Simulation summary

Task: estimate the HSE06 ΔSCF on r2SCAN+rVV10 geometries result for a surface Hf atom (bonded to 6 O, and to O of the adsorbate; 1.2 Å below the adsorbate-free surface's top heavy atom) beside adsorbed atomic O on bare monoclinic HfO2(001) (coverage 0.95 per nm²) (remark: its lab check passed, but had no case like this; the surface is metastable, as it has a lower form; its calibration, in a metal, may not carry over; less sure for a transition metal in a compound).
Answer: binding energy E<sub>b</sub> of the hafnium 4f7/2 level with respect to the vacuum level of the surface without adsorbates (calibrated to one measured line) 22.08 eV

Q: What does HSE06 ΔSCF on r2SCAN+rVV10 geometries give for a Hf atom (bonded to 4 Br, and to 2 O of the surface) of intact adsorbed HfBr4 on a-SiO<sub>2</sub> capped with 2.1 trimethylsiloxy and 2.1 OH groups per nm² (coverage 0.69 per nm²) (remark: its lab check passed, but had no case like this; one small patch, and a learned potential made the glass; the surface is metastable, as it has a lower form; its calibration, in a metal, may not carry over; less sure for a transition metal in a compound)?
A: The binding energy E<sub>b</sub> of the hafnium 4f7/2 level with respect to the vacuum level of the surface without adsorbates (calibrated to one measured line) is 22.00 eV.